Simulation summary

CoSi2(110) slab with Co/Si termination and a NH adsorbate layer, 1.21 nm² of surface per periodic cell / optB88-vdW//rev-vdW-DF2 (remark: not checked against measurements; the surface itself rearranges; a structure isn't fully relaxed; may be far too high, as forms that rebuild the surface were set aside) / ΔEf per adsorbate at 14.8 nm^-2 vs. NH3(g) and H2(g), mean -0.21 eV
layer of adsorbed NH2 on N-terminated ε-TaN(10-11), 1.12 nm² of surface per periodic cell / rev-vdW-DF2 (remark: not checked against measurements; lies above a mixture of thinner and denser layers in rev-vdW-DF2) / ΔEf per adsorbate at 5.4 nm^-2 vs. NH3(g) and H2(g), mean -1.59 eV
an adlayer of CHC on Si-terminated Mo3Si(110), 1.35 nm² cell / r2SCAN+rVV10//rev-vdW-DF2 (remark: not checked against measurements) / ΔEf per adsorbate at 0.7 nm^-2 vs. CH4(g) and H2(g), mean 3.18 eV / ΔEf per adsorbate at 3.0 nm^-2 vs. CH4(g) and H2(g), mean 3.19 eV / ΔEf per adsorbate at 4.4 nm^-2 vs. CH4(g) and H2(g), mean 3.18 eV / ΔEf per adsorbate at 5.9 nm^-2 vs. CH4(g) and H2(g), mean 3.20 eV
an adlayer of SiCl on Ni-terminated δ-Ni2Si(100) (axes b < a < c), 1.05 nm² cell / r2SCAN+rVV10//rev-vdW-DF2 (remark: not checked against measurements; lies above a mixture of thinner and denser layers in rev-vdW-DF2) / integral formation energy per adsorbate at 2.9 nm⁻² coverage, vs. SiH4(g), HCl(g) and H2(g) -1.98 eV / integral formation energy per adsorbate at 3.8 nm⁻² coverage, vs. SiH4(g), HCl(g) and H2(g) -2.00 eV